DFT results

Hf3Zn2In (P4/mmm) was studied in PET-OMat-S (machine-learned potential), where its bulk elastic modulus equals 102 GPa.